Calculated properties

When TaCr2 (Fd-3m) (-2% uniaxial strain along [111]) is calculated with PET-OMAD-S (machine-learned potential), the min. optical phonon freq. at Γ (imag. as negative) is 143.7 cm⁻¹.
When SrLiO2 (P4/mmm, No. 123) is calculated with r2SCAN+D3(BJ)-ATM, the atomic volume is 13.1 Å^3/atom.
When Sc6Ga2C (Fm-3m, No. 225) is calculated with PET-OMAD-S (machine-learned potential) (remark: without LO-TO splitting), the ω_max(Γ) is 544 cm⁻¹.
We ran HSE12 on Ba2LaBiO6 (C2/m) (-4.5% uniaxial strain along [010], other dimensions held) and found that its min. optical phonon freq. at Γ (imag. as negative) is 33.22 cm⁻¹.
When Y3Zn2Ga (C2/m, No. 12) is calculated with DFT-r2SCAN, the a is 8.727 angstrom, the b-axis lattice constant is 5.041 angstrom, the c-axis length is 6.191 angstrom, the density ρ is 5.697 g cm⁻³, the mean NN distance is 3.033 angstrom and the mean separation ⟨d⟩ between gallium and its 8 closest neighbors is 3.086 angstrom.
We ran DFT-PBEsol on Li2CdSnTeSe3 (Cm, No. 8) (remark: doubtful) and found that its εs is 10.0.
We ran AM05 on Mg2SiO4 (Fd-3m) (-3.6% biaxial strain in the (001) plane) and found that its strain energy per atom is 31.22 meV per atom and its mean biaxial stress (tension positive) is -15.38 GPa.
We ran r2SCAN+SOC on TiVW2N2 (Imm2, No. 44) and found that its calculated energy gap is 0.00 eV.